Calculated properties

compound & case & method & remark & result \\
\hline
GaSe & sheet & revPBE & - & VBM depth below vacuum 5.5 eV \\
cubic diamond (C) & boron on a lattice site (B_{C}), 1 of 54 replaced & SCAN & doubtful: it includes the strain energy of another functional's geometry & substitution energy E_sub 1.2 eV \\